Simulation summary

[r²SCAN] near-interface Ga dangling bond (3 × N back bonds) with SH added, Si3N4 on polar GaN faces, d = 0.6 Å into GaN, interface 1: Ga-polar GaN(0001)/Si3N4 (remark: one site in one model; the site was built around H, so may be tight; a lower structure may be missing; the passivant also bonds to other atoms; a nearby site is lower; a lower state of another sort isn't counted; the defect moves or rebonds away from this site; its depth differs with its charge; not checked against measurements): passivation reaction energy (negative if exothermic) exchanging atoms with orthorhombic S8 and H2 molecules (Fermi level at mid-gap of GaN) = -0.31 eV, ΔE_pass for H2S → 1/2 H2 passivation (exothermic < 0), EF at midgap of GaN = -0.03 eV